{"compound": "Hf on Si's site near the interface of SiO2 on the polar faces of 4H-SiC", "system": "2.5 Å into the amorphous SiO2 from interface 2, the C face, (000-1), of 4H-SiC against SiO2, at a site bonded to 1 C + 3 O", "method": "TASK", "remark": "one site in one model; includes a wider rearrangement of the stack; its rebonding leaves an atom further out short of a bond; the same calculation in HSE06 missed its lab check", "E(+1/-1) − E_V in terms of the 4H-SiC valence band edge [eV]": 0.97, "E(-1/-2) − E_V in terms of the 4H-SiC valence band edge [eV]": 2.28}